Simulation summary

Within PBE, a two-dimensional crystal of MoZrTaSe6 (remark: doubtful) is found to have a N(E) within ~0.2 eV of E_F of 0.513 states/eV per atom.
Within PBEsol, fcc molybdenum is found to have a N(E) within ~0.2 eV of E_F of 1.250 states/eV per atom, an average band velocity magnitude at E_F of 5.513 10⁵ m/s and a total energy with respect to the body-centered cubic phase of 433.1 meV atom⁻¹.
Within AM05, hexagonal Mn6GaSn [P-6m2, no. 187] (ferromagnetic (0001) planes stacked antiferromagnetically) is found to have a N(E) within ~0.2 eV of E_F of 0.809 states/eV per atom, a DOS spin polarization near E_F of -8.04 % and a maximum atom-resolved spin moment of 1.954 Bohr magnetons.
Within r²SCAN+D3(BJ), cubic CuMg [Pm-3m, no. 221] (strained +2.25% in shear between [001] and [110]) is found to have a N(E) within ~0.2 eV of E_F of 0.273 states/eV per atom, an average band velocity magnitude at E_F of 12.10 10⁵ m/s, an E(ε) − E(0) of 1.514 meV atom⁻¹ and a shear stress of 1.508 GPa.
Within revPBE, trigonal Sn3Ge4C [P3m1, no. 156] (-2.25% (10-10) biaxial strain) is found to have a N(E) within ~0.2 eV of E_F of 0.127 states/eV per atom.
C54 titanium digermanide (-0.75% (001) biaxial strain) was studied in LDA, where its N(E) within ~0.2 eV of E_F equals 0.375 states/eV per atom.
Within AM05, BaPt5 [P6/mmm] is found to have a N(E) within ~0.2 eV of E_F of 0.625 states/eV per atom.
Within LDA, hexagonal GaP (gallium phosphide) [P63/mmc, no. 194] is found to have a N(E) within ~0.2 eV of E_F of 0.359 states/eV per atom, an average band velocity magnitude at E_F of 7.773 10⁵ m/s and an energy difference ΔE with respect to the wurtzite phase of 381.8 meV atom⁻¹.